1. WTiMo2Se7S in P1, close pair: HSE06+D3(BJ) (remark: doubtful: it includes the strain energy of another functional's geometry) pair binding energy (negative = bound) 0.025 eV
2. triclinic Cu4Zn2Si2TeSe7 in P1, far configuration: vdW-DF2 (remark: doubtful: it includes the strain energy of another functional's geometry) pair binding energy (negative = bound) -0.047 eV
3. La3MnRu5Sb6 in P2, far pair: PET-OMat-S (machine-learned potential) (remark: doubtful: the cell, or its vacuum, may be too small for this result) pair binding energy (negative = bound) 0.291 eV
4. monoclinic MnCd7As16 in C2, closely spaced dopants: PET-OMat-S (machine-learned potential) pair binding energy (negative = bound) -0.048 eV
5. monoclinic Bi8Se5Cl in Cm, closely spaced dopants: GAM (remark: doubtful: it includes the strain energy of another functional's geometry) pair binding energy (negative = bound) -0.081 eV
6. tetragonal Hf10Pd5Pt in P4/mmm, middle pair: SevenNet-0 (machine-learned potential) pair binding energy (negative = bound) -0.008 eV
7. monoclinic TaNb7C4 in Cm, closely spaced dopants: r²SCAN+SOC (remark: doubtful: it includes the strain energy of another functional's geometry) pair binding energy (negative = bound) -0.078 eV
8. Sc7TaAg4Zn4 in C2/m, far pair: PET-OMAD-S (machine-learned potential) pair binding energy (negative = bound) -0.003 eV
9. triclinic Mg7ReC12 in P1, middle pair: MS1 (remark: doubtful: it includes the strain energy of another functional's geometry) pair binding energy (negative = bound) -0.802 eV
10. Ti6RuSi11 in P1, far pair: hybrid DFT (HSE06) (remark: doubtful: it includes the strain energy of another functional's geometry) pair binding energy (negative = bound) -0.247 eV
11. triclinic LaPd4Zn7Ga in P1, middle pair: hybrid DFT (HSE06) (remark: doubtful: it includes the strain energy of another functional's geometry) pair binding energy (negative = bound) 0.017 eV
12. orthorhombic Mg4Ag4Zn7Ga in Immm, middle pair: HISS (remark: doubtful: it includes the strain energy of another functional's geometry) pair binding energy (negative = bound) 0.028 eV
13. triclinic Pd8Al7Ir in P1, middle pair: r²SCAN+SOC (remark: doubtful: it includes the strain energy of another functional's geometry) pair binding energy (negative = bound) -0.357 eV
14. monoclinic TiSn3SAsSe6 in Pm, middle pair: HSE06+D3(BJ) (remark: doubtful: it includes the strain energy of another functional's geometry) pair binding energy (negative = bound) -0.471 eV
15. Re3Cl8F in C2/m, middle pair: rVV10 pair binding energy (negative = bound) -0.111 eV
16. monoclinic Ta16V2N9 in Cm, far configuration: hybrid DFT (HSE06) (remark: doubtful: it includes the strain energy of another functional's geometry) pair binding energy (negative = bound) -0.048 eV
17. triclinic PdSi7O16 in P1, far configuration: DFT (LDA) (remark: doubtful: it includes the strain energy of another functional's geometry) pair binding energy (negative = bound) -0.322 eV
18. triclinic Pd6Bi5AsSb2 in P1, far configuration: hybrid DFT (HSE06) (remark: doubtful: it includes the strain energy of another functional's geometry) pair binding energy (negative = bound) -0.219 eV
19. monoclinic Mg2FeCu7In2 in Pm, far configuration: N12 (remark: doubtful: it includes the strain energy of another functional's geometry) pair binding energy (negative = bound) 0.126 eV
20. tetragonal LaTi7Ni4 in I-4m2, middle pair: optPBE-vdW (remark: doubtful: it includes the strain energy of another functional's geometry) pair binding energy (negative = bound) -0.225 eV
21. hexagonal In9Ga3SbSe11 in P-62m, middle pair: r²SCAN+D4 pair binding energy (negative = bound) -0.238 eV
22. monoclinic Ti8Ta2Al4C5Cl in Cm, far configuration: hybrid DFT (HSE06) (remark: doubtful: it includes the strain energy of another functional's geometry) pair binding energy (negative = bound) 0.332 eV
23. orthorhombic Ir14PtAl3 in Cmmm, middle pair: SG4 (remark: doubtful: it includes the strain energy of another functional's geometry) pair binding energy (negative = bound) -0.006 eV
24. monoclinic AlSn5Ge8Te14 in Cm, far configuration: MACE-MPA-0 (machine-learned potential) (remark: doubtful: the cells may differ in a second way, such as a distortion that only some of them made, so their differences needn't come from the stated change) pair binding energy (negative = bound) 0.207 eV
25. rhombohedral NbAl8 in R3m, far configuration: CHGNet 0.3.0 (machine-learned potential) (remark: doubtful: the cell, or its vacuum, may be too small for this result) pair binding energy (negative = bound) 0.393 eV
26. monoclinic NiSb7Te6 in C2/m, closely spaced dopants: hybrid DFT (HSE06) (remark: doubtful: it includes the strain energy of another functional's geometry) pair binding energy (negative = bound) -0.972 eV
27. monoclinic Pd7AuIn4 in Cm, middle pair: hybrid DFT (HSE06) (remark: doubtful: it includes the strain energy of another functional's geometry) pair binding energy (negative = bound) 0.084 eV
28. monoclinic In8P2SnAs5 in P2, closely spaced dopants: DFT (LDA) (remark: doubtful: it includes the strain energy of another functional's geometry) pair binding energy (negative = bound) -0.277 eV
29. monoclinic Ca10InHg5 in Cm, middle pair: DFT (LDA) (remark: doubtful: it includes the strain energy of another functional's geometry) pair binding energy (negative = bound) -0.017 eV
30. triclinic Li3Tl12S2F13 in P1, closely spaced dopants: DFT (r2SCAN) (remark: doubtful: the cells may differ in a second way, such as a distortion that only some of them made, so their differences needn't come from the stated change) pair binding energy (negative = bound) -3.296 eV
31. monoclinic HfMo11Ge4 in Cc, far configuration: hybrid DFT (HSE06) (remark: doubtful: it includes the strain energy of another functional's geometry) pair binding energy (negative = bound) 0.039 eV
32. rhombohedral Cd5HgSbSe5 in R3, far configuration: DFT-PBEsol pair binding energy (negative = bound) -0.031 eV